CdSn3O4 in Cm by HSE06@PBE → computed smallest direct gap 1.637 eV
monoclinic Ga4P3As in Cm, No. 8 by DFT (PBE) → volume 21.5 Å³ per atom
Zr9Mn7Tl2In12 in Fm-3m by DFT (PBE) → magnetic moment 0.27 μB per atom
ZrCoP in F-43m by DFT (PBE) → static dielectric constant 26.9
MoTaS4, 2D sheet by DFT (PBEsol) → mean distance to the nearest neighbour 2.415 Å, height between the outermost atoms 3.116 Å, lattice constant a 3.233 Å, lattice constant b 5.606 Å, mean distance from the Ta site to its 6 nearest neighbours 2.441 Å
rhombohedral Ga3InO6 in R-3, No. 148, R-3 order with 50% unlike pairs by GFN1-xTB (tight binding) → volume 11.0 Å³ per atom
Hg2SeS in P-4m2, -1.2% biaxial strain in the (100) plane by DFT (PBE) (remark: without LO-TO splitting) → highest zone-center phonon 214 cm⁻¹
orthorhombic lead zirconate titanate 50/50 in Pmm2, No. 25, +0.5% biaxial strain in the (001) plane by r2SCAN meta-GGA (remark: without LO-TO splitting) → highest zone-center phonon 721 cm⁻¹
NbSnSe4, sheet, on the lattice of NbSnS4 by r2SCAN meta-GGA → work function 5.15 eV
cubic Co5CuSe8 in F-43m, No. 216 by DFT (PBE) (remark: doubtful: it includes the strain energy of another functional's geometry) → formation energy -0.29 eV per atom
monoclinic Ti3HfSe8 in Cm, No. 8 by DFT (PBEsol) → volume 22.6 Å³ per atom
Na2TaNbO6 in Pmm2 by SevenNet-l3i5 (machine-learned potential) → formation energy -2.52 eV per atom